Simulation summary

Within r2SCAN+D3(BJ), the YZr2N3 (001) surface (I4/mmm, tetragonal) (film 13.9 angstroms in thickness) is found to have a density of states within about 0.2 eV of the Fermi level of 0.252 states/eV per atom.
the Cu2SiSe4 (101) surface (I-42m, tetragonal) (film 4.7 angstroms in thickness) was studied in WC, where its density of states within about 0.2 eV of the Fermi level equals 1.047 states/eV per atom.
The (11-20) surface of YAuSi (P63mc) (6.4 Å film) was studied in r2SCAN meta-GGA (remark: doubtful), where its density of states within about 0.2 eV of the Fermi level equals 0.474 states/eV per atom.
Within DFT (PBEsol), the Sr3Au2In7 (100) surface (C2/m, monoclinic) (film 5.0 angstroms in thickness) is found to have a density of states within about 0.2 eV of the Fermi level of 0.665 states/eV per atom.